organosilicate glass (SiCOH) with CH3/Si = 1 (Si₂₂C₂₂O₃₃H₆₆ model), one Cl2 molecule, at rest in the deepest energy well of a single cell, centered 2.2 Å from the closest atom of the undisturbed matrix, with a closest contact of 2.58 Å between Cl and O / r2SCAN+rVV10 (remark: the glass is a bond-switching model; for the intact gas, which may also react with the glass) / highest harmonic vibrational wavenumber of the guest in the rigid glass: 510 cm⁻¹ / guest harm. vib. freq. (2nd highest, glass fixed): 140 cm⁻¹ / 3rd highest harmonic vibrational wavenumber of the guest in the rigid glass: 130 cm⁻¹ / 4th highest harmonic frequency of the guest (host atoms fixed): 110 cm⁻¹ / 5th highest harmonic frequency of the guest (host atoms fixed): 80 cm⁻¹ / 6th highest harmonic frequency of the guest (host atoms fixed): 70 cm⁻¹
amorphous MgSiO3, one triplet O2 molecule, at one cell's lowest site, centred 2.73 Å from the nearest atom of the undisturbed glass, closest contact O to Mg 2.68 Å, at rest / r2SCAN+rVV10 (remark: a learned potential made the glass; the search can miss sites where the gas takes an electron or reacts) / highest harmonic vibrational wavenumber of the guest in the rigid glass: 1590 cm⁻¹ / guest harm. vib. freq. (2nd highest, glass fixed): 180 cm⁻¹ / 3rd highest harmonic vibrational wavenumber of the guest in the rigid glass: 150 cm⁻¹ / 4th highest harmonic frequency of the guest (host atoms fixed): 110 cm⁻¹ / 5th highest harmonic frequency of the guest (host atoms fixed): 90 cm⁻¹ / 6th highest harmonic frequency of the guest (host atoms fixed): 70 cm⁻¹
amorphous SnO2, one Kr atom, at one cell's bottleneck, in a ring of 5 Sn and 5 O atoms, centred 1.62 Å from the nearest atom of the undisturbed glass, closest contact Kr to O 2.47 Å, at the transition state / r2SCAN+rVV10 (remark: a learned potential made the glass; bonds of the glass change) / highest harmonic vibrational wavenumber of the guest in the rigid glass: 230 cm⁻¹ / guest harm. vib. freq. (2nd highest, glass fixed): 120 cm⁻¹
LaAlO₃ glass, one N2 molecule, at rest in the deepest energy well of a single cell, centered 2.43 Å from the closest atom of the undisturbed matrix, with a closest contact of 2.57 Å between N and O / r2SCAN+rVV10 (remark: a learned potential made the glass; bonds of the glass change) / highest harmonic vibrational wavenumber of the guest in the rigid glass: 2410 cm⁻¹ / guest harm. vib. freq. (2nd highest, glass fixed): 340 cm⁻¹ / 3rd highest harmonic vibrational wavenumber of the guest in the rigid glass: 300 cm⁻¹ / 4th highest harmonic frequency of the guest (host atoms fixed): 260 cm⁻¹ / 5th highest harmonic frequency of the guest (host atoms fixed): 200 cm⁻¹ / 6th highest harmonic frequency of the guest (host atoms fixed): 120 cm⁻¹
ZrSiO₄ glass, one triplet O2 molecule, at one cell's bottleneck, in a ring of 2 Zr, 4 Si and 6 O atoms, centred 1.7 Å from the nearest atom of the undisturbed glass, closest contact O to O 2.41 Å, at the transition state / r2SCAN+rVV10 (remark: a learned potential made the glass; the search can miss sites where the gas takes an electron or reacts) / highest harmonic vibrational wavenumber of the guest in the rigid glass: 1570 cm⁻¹ / guest harm. vib. freq. (2nd highest, glass fixed): 340 cm⁻¹ / 3rd highest harmonic vibrational wavenumber of the guest in the rigid glass: 310 cm⁻¹ / 4th highest harmonic frequency of the guest (host atoms fixed): 170 cm⁻¹ / 5th highest harmonic frequency of the guest (host atoms fixed): 160 cm⁻¹
amorphous hydrogenated silicon-rich nitride (SiN:H) with 13 atomic percent hydrogen (simulation cell Si₅₂N₅₆H₁₆), one H2 molecule, most stable site in a single supercell, center 2.48 Å from the nearest unperturbed host atom, shortest guest–host distance d(H–H) = 2.20 Å, static / r2SCAN+rVV10 (remark: the glass is a bond-switching model) / highest harmonic vibrational wavenumber of the guest in the rigid glass: 4320 cm⁻¹ / guest harm. vib. freq. (2nd highest, glass fixed): 350 cm⁻¹ / 3rd highest harmonic vibrational wavenumber of the guest in the rigid glass: 260 cm⁻¹ / 4th highest harmonic frequency of the guest (host atoms fixed): 220 cm⁻¹ / 5th highest harmonic frequency of the guest (host atoms fixed): 160 cm⁻¹ / 6th highest harmonic frequency of the guest (host atoms fixed): 120 cm⁻¹
GeSe₂ glass, one H2O molecule, transition state at a single cell's bottleneck: centre to nearest atom of the empty glass 1.84 Å, shortest guest–glass separation H···Se 2.30 Å / r2SCAN+rVV10 (remark: a learned potential made the glass; a lower path may be missing) / 7th highest harmonic frequency of the guest (host atoms fixed): 210 cm⁻¹ / 8th highest harmonic frequency of the guest (host atoms fixed): 140 cm⁻¹
CaMgSi₂O₆ glass, one Ar atom, at rest in the deepest energy well of a single cell, centered 1.71 Å from the closest atom of the undisturbed matrix, with a closest contact of 2.68 Å between Ar and O / r2SCAN+rVV10 (remark: a learned potential made the glass; bonds of the glass change) / highest harmonic vibrational wavenumber of the guest in the rigid glass: 230 cm⁻¹ / guest harm. vib. freq. (2nd highest, glass fixed): 130 cm⁻¹ / 3rd highest harmonic vibrational wavenumber of the guest in the rigid glass: 90 cm⁻¹
Y₂Si₂O₇ glass, one Ar atom, at one cell's bottleneck, in a ring of 2 Y, 3 Si and 5 O atoms, centred 1.68 Å from the nearest atom of the undisturbed glass, closest contact Ar to O 2.43 Å, at the transition state / r2SCAN+rVV10 (remark: a learned potential made the glass) / highest harmonic vibrational wavenumber of the guest in the rigid glass: 310 cm⁻¹ / guest harm. vib. freq. (2nd highest, glass fixed): 200 cm⁻¹
HfAl₂O₅ glass, one triplet O2 molecule, at rest in the deepest energy well of a single cell, centered 1.35 Å from the closest atom of the undisturbed matrix, with a closest contact of 2.11 Å between O and Al / r2SCAN+rVV10 (remark: a learned potential made the glass; bonds of the glass change; the search can miss sites where the gas takes an electron or reacts) / highest harmonic vibrational wavenumber of the guest in the rigid glass: 1500 cm⁻¹ / guest harm. vib. freq. (2nd highest, glass fixed): 350 cm⁻¹ / 3rd highest harmonic vibrational wavenumber of the guest in the rigid glass: 230 cm⁻¹ / 4th highest harmonic frequency of the guest (host atoms fixed): 200 cm⁻¹ / 5th highest harmonic frequency of the guest (host atoms fixed): 150 cm⁻¹ / 6th highest harmonic frequency of the guest (host atoms fixed): 130 cm⁻¹
amorphous Si₄₄O₆₆ (SiOₓ, x = 1.5), one NH3 molecule, at rest in the deepest energy well of a single cell, centered 2.2 Å from the closest atom of the undisturbed matrix, with a closest contact of 1.96 Å between N and Si / r2SCAN+rVV10 (remark: the glass is a bond-switching model) / highest harmonic vibrational wavenumber of the guest in the rigid glass: 3520 cm⁻¹ / guest harm. vib. freq. (2nd highest, glass fixed): 3500 cm⁻¹ / 3rd highest harmonic vibrational wavenumber of the guest in the rigid glass: 3400 cm⁻¹ / 4th highest harmonic frequency of the guest (host atoms fixed): 1630 cm⁻¹ / 5th highest harmonic frequency of the guest (host atoms fixed): 1620 cm⁻¹ / 6th highest harmonic frequency of the guest (host atoms fixed): 1340 cm⁻¹
Sc₂O₃ glass, one Kr atom, at one cell's bottleneck, in a ring of 5 Sc and 5 O atoms, centred 1.99 Å from the nearest atom of the undisturbed glass, closest contact Kr to O 2.43 Å, at the transition state / r2SCAN+rVV10 (remark: a learned potential made the glass; bonds of the glass change; a lower path may be missing) / highest harmonic vibrational wavenumber of the guest in the rigid glass: 250 cm⁻¹ / guest harm. vib. freq. (2nd highest, glass fixed): 220 cm⁻¹
Hf₂Si₂O₅N₂ glass, one H2O molecule, at rest in the deepest energy well of a single cell, centered 2.21 Å from the closest atom of the undisturbed matrix, with a closest contact of 1.48 Å between H and O / r2SCAN+rVV10 (remark: a learned potential made the glass; for the intact gas, which may also react with the glass) / highest harmonic vibrational wavenumber of the guest in the rigid glass: 3030 cm⁻¹ / guest harm. vib. freq. (2nd highest, glass fixed): 2850 cm⁻¹ / 3rd highest harmonic vibrational wavenumber of the guest in the rigid glass: 1590 cm⁻¹ / 4th highest harmonic frequency of the guest (host atoms fixed): 1000 cm⁻¹ / 5th highest harmonic frequency of the guest (host atoms fixed): 820 cm⁻¹ / 6th highest harmonic frequency of the guest (host atoms fixed): 680 cm⁻¹